DFT results

compound, space group, system, functional, remark, result
Sr3PtPd8, C2/m, "neutral Sr interstitial, 36-atom cell, from the pure elements", HSE06, doubtful: it includes the strain energy of another functional's geometry, formation energy E_f 1.6 eV
B11 TiAu, "P4/nmm, No. 129", "Zn_Au defect, substitution level 1/16", r2SCAN, -, electronic density of states near the Fermi level (within about 0.4 eV) 0.527 states/eV per atom
Ga₈P₂As₃Sb₃, "Pm, No. 6", "As_Ga[0] defect (site 6 of 8), 32-atom supercell, elemental reference states", HSE06, doubtful: it includes the strain energy of another functional's geometry, formation energy E_f 2.2 eV
HfAgZn, -, "(100) film, about 8 Å thick (on the ordered crystal's own axes), with Pd for the outermost Ag", vdW-DF, -, WF 3.7 eV
Ca₂Fe₂P₂CN, "Imma, No. 74", -, r2SCAN+rVV10, -, formation energy per atom -0.7 eV atom⁻¹
ordered Sb₂S₀.₅Te₂.₅, "Cm, No. 8", "2D sheet, 1-layer", HSE06+D3, -, cleaving energy 0.2 J m-2
Ru7Co, P-6m2, "(11-20) surface, 6.7 Å film", N12, -, WF 4.2 eV
Mg₄RhPd₂Ag, "R3̄m, No. 166", "V_Pd[0] defect, calculated in a cell of 32 atoms", revTPSS, -, electronic density of states near the Fermi level (within about 0.4 eV) 0.403 states/eV per atom
Mn₂Zn₅, -, "(001)-oriented film, thickness ≈ 10 Å, indexed as {11-23} in the underlying hexagonal cell, Cr substituted for the outermost Mn", HSE06, -, magnetization M 1.2 Bohr magnetons per atom
HfZrNb₂N₄ (112̄0) surface, "P3m1, No. 156", 7.6 Å thick, r2SCAN, -, electronic density of states near the Fermi level (within about 0.2 eV) 0.516 states/eV per atom
tetragonal diiron boride, -, "As_Fe defect, substitution level 1/16", r2SCAN+rVV10, -, electronic density of states near the Fermi level (within about 0.4 eV) 0.502 states/eV per atom; degree of spin polarisation around EF -42.33 %; total magnetic moment per cell 33.13 Bohr magnetons; highest spin magnetic moment among all atomic sites 2.549 Bohr magnetons
Cu3SbS4, Pmn21, "Ru substituting for Sb, 1 in 4", LDA, -, electronic density of states near the Fermi level (within about 0.4 eV) 0.309 states/eV per atom
Fe₂CoSn₃, "Cmmm, No. 65", "Pt_Co defect, substitution level 1/6", r2SCAN, -, electronic density of states near the Fermi level (within about 0.4 eV) 0.603 states/eV per atom; degree of spin polarisation around EF -29.58 %; total magnetic moment per cell 38.84 Bohr magnetons; highest spin magnetic moment among all atomic sites 2.733 Bohr magnetons
Ti₃In, "Pmmn, No. 59", -, PBEsol+DMFT, -, largest long-lived d-shell local moment in the paramagnetic state 0.232 Bohr magnetons; largest instantaneous d-electron local moment 1.689 Bohr magnetons; quasiparticle mass enhancement 1.283
TiSSe, Cmc21, -, rVV10, -, bulk modulus B 39 GPa
AuAsTe, "P2₁/c, No. 14", -, PBEsol, -, bulk modulus B 52 GPa